Simulation summary

C15b PrMgNi4
functional: DFT-r2SCAN
Re εr at 633 nm wavelength: -10
optical dielectric constant (imaginary part, 633 nm): 19

Pd3PtSb (#12)
functional: DFT-r2SCAN
Re εr at 633 nm wavelength: -5.5
optical dielectric constant (imaginary part, 633 nm): 16